First-principles data

## ordered In₀.₇₅Ga₀.₂₅S [P3m1], on the lattice of In3GaSe4
PBE+D3(BJ) results
m_e*: 0.16 mₑ

## AgSbCl₄ [C2/m], +2% biaxial strain in the (100) plane
PBE+D3(BJ) results
remark: doubtful
m_e*: 0.80 mₑ

## Ga5AlP6 [P3m1]
LDA results
remark: doubtful
m_e*: 0.31 mₑ

## NbScLaNaO₆ [C2/m], +2% uniaxial strain along [100]
r²SCAN results
remark: doubtful
m_e*: 0.90 mₑ

## InCuBr₄ [C2/m]
GLLB-SC results
m_e*: 0.42 mₑ

## Sn₂CSiO₈ [C2], +1% biaxial strain in the (100) plane
PBEsol+D3(BJ) results
m_e*: 0.64 mₑ

## AlFeBi₂O₆ [R3], +2.4% biaxial strain in the (11-20) plane
GGA-PBE results
remark: doubtful
m_e*: 5.35 mₑ

## tetragonal ZrSrO₃ [I4/mcm], -1% uniaxial strain along [110]
GGA-PBE results
m_e*: 0.70 mₑ

## Cd₅MgS₃Se₃ [P3m1]
GGA-PBE results
m_e*: 0.11 mₑ

## AlGaIn₂O₆ [P-6m2], +1.6% uniaxial strain along [0001]
PBEsol+D3(BJ) results
m_e*: 0.21 mₑ

## ordered Hf₀.₅Zr₀.₅S₂ [Pc]
GGA-PBEsol results
m_e*: 0.61 mₑ

## CdZnS2 [P3m1], at 6 GPa
PBE+D3+SOC results
m_e*: 0.17 mₑ

## LaLuO3 [P3m1]
revPBE results
remark: doubtful
m_e*: 1.29 mₑ

## InAgAsI [R3m], -4.5% biaxial strain in the (11-20) plane, other dimensions held
LDA results
remark: doubtful: the gap is so narrow that the bands may be inverted
m_e*: 0.03 mₑ

## half-Heusler PtScSb
LDA results
m_e*: 1.17 mₑ

## Zn₃Mg₄O₇ [Imm2], +2% biaxial strain in the (010) plane
GGA-PBE results
m_e*: 0.26 mₑ

## AlScCu₂O₄ [P2/m]
GGA-PBEsol results
remark: doubtful
m_e*: 0.62 mₑ

## Li₂GeS₃ [Cc], +2.25% shear strain between [001] and [010]
GGA-PBE results
remark: doubtful
m_e*: 0.63 mₑ

## ordered Hf₀.₂₅Zr₀.₇₅O₂ [Pmm2], +0.8% biaxial strain in the (100) plane
r²SCAN results
m_e*: 0.88 mₑ

## Zn₇MgS₆Se₂ [P3m1], +3% biaxial strain in the (0001) plane
PBEsol+D3(BJ) results
m_e*: 0.15 mₑ

## MgCd₃Se₃Te [P3m1]
GGA-PBEsol results
m_e*: 0.08 mₑ

## RbO4Cl [F-43m], +2.4% biaxial strain in the (001) plane
LDA results
m_e*: 0.57 mₑ

## β-Sn₃N₄
GGA-PBE results
remark: doubtful: the gap is so narrow that the bands may be inverted
m_e*: 0.08 mₑ

## Pb4Sn2Bi2O13 [Imm2]
GGA-PBE results
m_e*: 0.62 mₑ